{"compound": "In-Ga-Zn oxide (amorphous, 3:2:1 metal atomic ratio)", "system": "O atom (neighbours In at 2.19 Å (which has 6 O), In at 2.19 Å (5 O), In at 2.23 Å (5 O), In at 2.50 Å (6 O), In at 2.54 Å (5 O); 2.64 Å from the defect) at interstitial H (charge -1; as H on metal; nearest metals In at 1.7 Å, In at 2.0 Å, Ga at 2.6 Å, Ga at 2.7 Å and Ga at 3.5 Å)", "method": "r2SCAN meta-GGA", "remark": "such values missed their lab check; a learned potential made the glass; usually not the lowest form at this charge", "¹⁷O quadrupolar coupling constant C_Q [MHz]": 2.86, "asymmetry parameter η of the electric field gradient tensor": 0.18}
{"compound": "α-GeTe", "space_group": "R3m", "system": "interstitial N", "method": "DD-RSH-CAM", "remark": "a charge may not be stable; a lower state may be missing; spin-orbit coupling matters here, and is left out; this method missed its lab check", "transition level (−1/−3) above E_v [eV]": 0.33, "transition level (−1/−3) below E_c [eV]": 0.22}
{"compound": "TaRhP", "space_group": "Pnma, #62", "system": "relaxed using the r2SCAN functional, b the shortest axis and c the longest", "method": "r2SCAN + spin-orbit coupling", "ρ₀λ product along a (constant mean free path approximation) [×10⁻¹⁶ Ω m²]": 18.1, "resistivity–mean free path product for transport along b, constant-λ approximation [×10⁻¹⁶ Ω m²]": 16.9, "c-axis ρ₀λ figure of merit in the constant-mean-free-path approximation [×10⁻¹⁶ Ω m²]": 15.7, "ρλ product (constant mean free path, from the direction-averaged conductivity) [×10⁻¹⁶ Ω m²]": 16.8}
{"compound": "*CH2C(O)O → *CH2CO + *O over Cu(111)", "method": "harmonic transition-state theory on RPBE//rev-vdW-DF2", "log10 of the forward rate coefficient in s⁻¹ at 200 °C": 6.1, "log10 of the forward rate coefficient in s⁻¹ at 300 °C": 7.4, "log10 of the forward rate coefficient in s⁻¹ at 400 °C": 8.4, "log10 of the site-normalized backward rate constant in s⁻¹ at unit coverages, 300 °C": 11.8}
{"compound": "solid Cu(C7H10F6NO2)2 (C7H10F6NO2 has SMILES COCCNCC([O-])(C(F)(F)F)C(F)(F)F)", "system": "molecular crystal, SG P-1, 3 f.u./primitive cell", "method": "r2SCAN-D4//rev-vdW-DF2", "remark": "the same calculation in rev-vdW-DF2 missed its lab check on differences between like compounds", "static energy of sublimation ΔE_sub, phonons and molecular vibrations excluded [kJ mol⁻¹]": 150.0, "subl. enthalpy (298 K) [kJ mol⁻¹]": 144.5, "static sublimation energy (D4 dispersion term only) [kJ mol⁻¹]": 74.2}
{"compound": "Cl-terminated m-HfO2(-111) (9.2 Cl nm⁻²)", "system": "ligand transfer Cl* + BBr3 → Br* + BClBr2, which hands Br to a top Hf atom (originally bonded to 4 O and 3 Cl), simulation cell with a 1.31 nm² cross-section parallel to the surface", "method": "rev-vdW-DF2//r2SCAN+rVV10", "remark": "r2SCAN+rVV10 missed its lab check on barriers; a lower path may exist; includes the strain of a crowded layer", "intrinsic activation energy (relative to the adsorbed reactant) [eV]": 1.45, "transition-state energy relative to the separated reactants [eV]": 1.12, "largest cumulative energy rise from any state to a later one on the reaction and desorption pathway [eV]": 1.45}
{"compound": "beta-Ga2O3", "space_group": "C2/m", "system": "Be on Ga's site next to interstitial H, charge 0, at a 4-fold site of Ga, Cs symmetry, local vibrational mode: the 2nd highest of 3, a bend or wag of H across its bond to O", "method": "RPBE at r2SCAN's lattice", "harmonic vibrational wavenumber [cm⁻¹]": 959}
{"compound": "In-Ga-Zn oxide (amorphous, 1:1:2 metal atomic ratio)", "system": "O atom (bonded to 1 In, 1 Ga and 2 Zn; 2.84 Å from the defect) at an O vacancy holding one H (charge +1; as H on metal; the missing O was bonded to 1 Ga and 2 Zn; nearest metals Ga at 1.8 Å, Zn at 2.0 Å, Zn at 2.5 Å, Zn at 3.5 Å and Zn at 3.7 Å)", "method": "HSE06 on r2SCAN geometries", "remark": "such values missed their lab check; a learned potential made the glass", "¹⁷O quadrupolar coupling constant C_Q [MHz]": -3.27}
{"compound": "In-Ga-Zn oxide (amorphous, 1:2:1 metal atomic ratio)", "system": "O atom (bonded to 3 In and 1 Ga; 3.81 Å from the defect) at interstitial H (charge +1; as a hydroxyl; nearest metals Zn at 2.5 Å, Zn at 2.5 Å, Zn at 2.5 Å, Ga at 3.2 Å and Ga at 3.2 Å)", "method": "r2SCAN meta-GGA", "remark": "not checked against measurements; a learned potential made the glass; without the cell's charged background, about 0.2 eV higher per unit of positive charge; with the core hole its sign may differ", "ΔE_B(O 1s, initial state) with respect to the pristine-film O average [eV]": 0.39, "O 1s binding energy shift in the initial-state approximation, relative to the same atom without the defect [eV]": 0.06}
{"compound": "monoclinic zirconium(IV) oxide", "space_group": "P21/c, #14", "system": "Ni dopant on a Zr site", "method": "DD-RSH-CAM", "remark": "less sure for a partly filled d or f shell; this method missed its lab check", "double donor level (+2/+1) above E_v [eV]": 1.19, "double donor level (+2/+1) below E_c [eV]": 5.10, "transition level (+1/−2) above E_v [eV]": 1.86, "transition level (+1/−2) below E_c [eV]": 4.42}
{"compound": "nitrogen substituting for oxygen in amorphous InGaZnO4 with a low density of 5.53 g/cm³", "system": "O site, original bond lengths 1.83 Å (Ga), 1.98 Å (Zn), 2.16 Å (In), 2.49 Å (Zn)", "method": "DD-PBE0", "remark": "a learned potential made the glass; not checked against measurements, and a related check on crystals missed; one site in one model", "transition level (+1/−1) below E_c [eV]": 1.56, "transition level (+1/−1) above E_v [eV]": 2.11}
{"compound": "reaction Ti(N(CH3)2)2Cl2(g) + 11/3 [Al(CH3)2Cl]2(g) + 9/2 H2(g) → Al3Ti(s) + 11/3 Al(CH3)Cl2(g) + 2/3 AlCl3(g) + 2 CH3NCH2(g) + 11 CH4(g)", "method": "CCSD(T) with measured sublimation enthalpies and rev-vdW-DF2's formation energy of the solid", "enthalpy of reaction at 298 K [eV]": 0.98}
{"compound": "Zr4Al3", "space_group": "P6/mmm, #191", "system": "0.2 at% Al above stoichiometry", "method": "r2SCAN + dilute-defect thermodynamics", "remark": "this method missed its lab check on diffusion in compounds; a lower path may exist; uses lower magnetic states in which it wasn't relaxed", "Q_eff ∥ c (300 °C, Zr antisite-vacancy pair, formation + migration) [eV]": 11.27, "effective activation energy for divacancy-mediated diffusion along the c axis at 300 °C (formation + migration) [eV]": 6.76}
{"compound": "elemental potassium", "space_group": "Cmcm, #63", "system": "relaxed using the r2SCAN functional, a the shortest axis and c the longest", "method": "HSE06 + Boltzmann transport with a constant mean free path", "remark": "the same calculation in r2SCAN missed its lab check; in the main functional it relaxed into a higher symmetry", "ordinary Hall coefficient R_0 at 295 K in a weak field parallel to a (negative for electron-like carriers) [×10⁻¹⁰ m³/C]": -4.86, "weak-field ordinary Hall coefficient at 295 K with the magnetic field along the b axis [×10⁻¹⁰ m³/C]": -4.84, "ordinary part of the weak-field Hall coefficient at 295 K for H//c (R_H < 0 if electron-like) [×10⁻¹⁰ m³/C]": -4.79, "low-field ordinary Hall constant at 295 K, averaged over field directions (positive if hole-like) [×10⁻¹⁰ m³/C]": -4.83}
{"compound": "wurtzite GaN with Ca on 16.7% of the cation sites and Si on 16.7% of the cation sites", "system": "(0001) film at -2% biaxial strain, one quasi-random Ga32Ca8Si8N48 cell", "method": "GGA-PBEsol", "remark": "not checked against measurements", "a-axis lattice constant [Å]": 3.173, "cell parameter c [Å]": 5.284}
{"compound": "am-Al2O3 with 7.2 F per nm² of surface", "system": "ligand transfer F* + SnCl4 → Cl* + SnFCl3, which hands Cl to a top Al atom (originally bonded to 2 O and 2 F), simulation cell with a 1.11 nm² cross-section parallel to the surface", "method": "ωB97M-V//r2SCAN+rVV10", "remark": "not checked against measurements; one patch of a glass that a learned potential made; the surface is metastable, as it has a lower form", "adsorption energy of the unreacted molecule (negative = exothermic) [eV]": -0.78, "reaction energy from the separated reactants to the separated products [eV]": 0.56, "reaction energy from the separated reactants to the adsorbed products, before desorption [eV]": -0.59, "desorption energy of the volatile product [eV]": 1.16}
{"compound": "YNiC2", "space_group": "Amm2", "system": "r2SCAN structure, axes a < b < c", "method": "PBEsol + Boltzmann transport with a constant relaxation time", "remark": "the same calculation in r2SCAN missed its lab check on Hall coefficients for a constant mean free path; the lattice has imaginary phonons at 295 K in one or more functionals; a component's sign depends on the scattering that is assumed; so anisotropic that a polycrystal's value can lie far from the mean", "ordinary Hall coefficient R_0 at 295 K in a weak field parallel to a (negative for electron-like carriers) [×10⁻¹⁰ m³/C]": 27.8, "weak-field ordinary Hall coefficient at 295 K with the magnetic field along the b axis [×10⁻¹⁰ m³/C]": 1.22, "ordinary part of the weak-field Hall coefficient at 295 K for H//c (R_H < 0 if electron-like) [×10⁻¹⁰ m³/C]": 1.04, "low-field ordinary Hall constant at 295 K, averaged over field directions (positive if hole-like) [×10⁻¹⁰ m³/C]": 10.0}
{"compound": "pristine (100) surface of TiN", "system": "trimethoxy(propyl)silane adsorbed, cell footprint 1.16 nm²", "method": "r2SCAN+rVV10", "remark": "crowded by its periodic images", "minimum interatomic distance between Si of the adsorbed molecule and N of the substrate surface [Å]": 1.77, "minimum interatomic distance between O of the adsorbed molecule and Ti of the substrate surface [Å]": 2.07, "largest Si-O bond stretch on adsorption [%]": 12, "Bader net charge of the adsorbate [e]": -0.02}
{"compound": "dissociation of adsorbed CH2NH to adsorbed CH2 and NH on Si-terminated TiSi(210) (lattice constants b < c < a)", "method": "harmonic transition-state theory on optB88-vdW//rev-vdW-DF2", "remark": "the same calculation in rev-vdW-DF2 missed its lab check on barriers", "log10 of the forward rate coefficient in s⁻¹ at 200 °C": 4.5, "log10 of the forward rate coefficient in s⁻¹ at 300 °C": 6.1, "log10 of the forward rate coefficient in s⁻¹ at 400 °C": 7.3, "log10 of the site-normalized backward rate constant in s⁻¹ at unit coverages, 300 °C": -4.7, "log10 of the reaction probability per incident gas molecule at 300 °C": 0.0}
{"compound": "interstitial C atom at the asymmetric 53° (12 -10 -2 3)/(-4 -6 10 13) GB in hcp Ru", "system": "MLFF-screened site, rank 2 out of 123 counting from the most stable, areal solute concentration 0.77 atoms/nm²", "method": "r2SCAN meta-GGA", "remark": "not checked against measurements", "segregation energy, E_seg = E(segregated) − E(most stable site in bulk Ru) [eV]": -1.44}
{"compound": "gaseous C4H2", "system": "name: butadiyne", "method": "r2SCAN-D4//ωB97X-D3(BJ)", "remark": "this method's mean absolute error is over its lab check's limit", "vertical ionization potential [eV]": 9.89}
{"compound": "MoOCl4 on (110)-oriented tetragonal MoSi2 with a mixed Mo/Si terminating layer", "method": "r2SCAN+rVV10//rev-vdW-DF2", "remark": "the same calculation in rev-vdW-DF2 missed its lab check", "adsorption energy (negative values indicate binding) [eV]": -5.16, "formation energy taking Mo(s), HCl(g), H2O(g) and H2(g) as the reference states [eV]": -5.85}
{"compound": "amorphous In-Zn-O with In:Zn = 1:1", "system": "O atom (bonded to 2 In and 1 Zn; 3.70 Å from the defect) at interstitial H (charge -1; as H on metal; nearest metals Zn at 1.7 Å, Zn at 1.8 Å, In at 2.8 Å, Zn at 2.9 Å and Zn at 3.1 Å)", "method": "r2SCAN meta-GGA", "remark": "not checked against measurements; a learned potential made the glass; usually not the lowest form at this charge; without the cell's charged background, about 0.2 eV higher per unit of positive charge; with the core hole its sign may differ", "ΔE_B(O 1s, initial state) with respect to the pristine-film O average [eV]": -0.84, "O 1s binding energy shift in the initial-state approximation, relative to the same atom without the defect [eV]": -0.06}
{"compound": "*SiHI2 → *SiI2 + *H on C54-TiSi2(111) (Si-terminated)", "method": "harmonic transition-state theory on rev-vdW-DF2", "remark": "this method missed its lab check on barriers", "log10 of the forward rate coefficient in s⁻¹ at 200 °C": 9.8, "log10 of the forward rate coefficient in s⁻¹ at 300 °C": 10.3, "log10 of the forward rate coefficient in s⁻¹ at 400 °C": 10.7, "log10 of the site-normalized backward rate constant in s⁻¹ at unit coverages, 300 °C": 9.5}
{"compound": "the gas-phase dissociative electron attachment e⁻ + NHCl2 → NHCl⁻ + Cl", "method": "PBE0-D3(BJ)//ωB97X-D3(BJ)", "remark": "not checked against measurements", "thermochemical threshold at 0 K [eV]": 0.89}
{"compound": "Br atom loss from gaseous HOBr to form OH", "method": "PBE0-D3(BJ)//ωB97X-D3(BJ)", "remark": "not checked against measurements", "bond dissociation energy D_0 [eV]": 2.04}
{"compound": "CH3-functionalized a-SiO2 with 4.1 Si-CH3 sites per nm²", "system": "C atom (in a molecule with no bond to the surface; bonded to H and 2 C; one of 5 alike) of intact adsorbed SiPh(OMe)3, adsorbate coverage of 0.69 per nm²", "method": "r2SCAN+rVV10", "remark": "one small patch, and a learned potential made the glass", "bond length d(C-H) [Å]": 1.08, "bonded C–C distance [Å]": 1.39, "z coordinate relative to the highest non-hydrogen atom of the slab without adsorbate [Å]": -1.6}
{"compound": "acid dissociation [GaCl3(H2O)] ⇌ [GaCl3(OH)]⁻ + H⁺ in water", "method": "ωB97M-V/SMD//B3LYP-D4 with 12 explicit outer waters plus a DLPNO-CCSD(T) correction found without them", "remark": "the same calculation in ωB97M-V/SMD missed its lab check; the method's mean absolute error on like measurements is 1.9 log units", "acid dissociation exponent at 25 °C": 2.0}
{"compound": "[Si(C2H3NO2)(OH)3]⁻ in aqueous solution", "system": "trigonal bipyramidal, singlet, ligand bound by 1 O on N and 1 carbonyl O; ligand, in any protonation state: acetohydroxamate", "method": "B3LYP-D4/C-PCM with no outer waters", "largest harmonic vibrational wave number ν̃ [cm⁻¹]": 3825}
{"compound": "bixbyite-phase In2O3(111) after hydroxylation, with 3.4 OH/nm² in bridging positions", "system": "surface In atom (bonded to 5 O; 1.3 Å below the surface's top heavy atom; one of 3 alike)", "method": "PBEsol ΔSCF on r2SCAN+rVV10 geometries", "In 3d5/2 core-level shift with respect to the substrate line [eV]": 0.21}
{"compound": "isolated Fe⁰–Co⁰ atom pair", "system": "energies in the center-of-mass system, classical scattering by the repulsive branch of the lowest state identified", "method": "scalar-relativistic LDA", "remark": "not checked against measurements", "momentum-transfer cross section at 100 eV [Å²]": 2.91, "momentum-transfer cross section at 300 eV [Å²]": 1.87, "momentum-transfer cross section at 1000 eV [Å²]": 1.03, "momentum-transfer cross section at 3000 eV [Å²]": 0.549}
{"compound": "As substituting for Si at the Σ13 (510)[001] symmetric tilt grain boundary in diamond-cubic Si", "system": "substituting on the most compressed Si site, charge +1, one solute atom per 1.51 nm²", "method": "r2SCAN meta-GGA", "remark": "not checked against measurements; no finite-size charge correction", "solute binding energy relative to a substitutional site in bulk Si, negative if bound [eV]": -0.11}